We ran PET-OMat-S (machine-learned potential) on Cr1 N6 Ti4 W1 (C2/m) (remark: doubtful: the cell and its end members may not have kept one structure) and found that its excess enthalpy over a mechanical mixture of Immm Ti2CrN3 and Immm Ti2WN3 is -0.549 meV atom⁻¹.